Fr3ScF6 (I4/m) was studied in HSE12s, where its theoretical smallest direct gap equals 8.286 eV. Within DD-PBE0, ZrLi2KCsSe4 (P2, No. 3) (ε = -3% along [100], all other strain components zero) is found to have a theoretical smallest direct gap of 4.160 eV. Within r2SCAN meta-GGA, NbHf2Sb (P4/mmm, No. 123) is found to have a phonon-limited resistivity at 300 K of 24.5 μΩ cm. MgRbAsBr6 (P312, No. 149) was studied in DFT-LDA (remark: doubtful), where its hole mass (harmonic mean over directions) equals 5.093 m_e.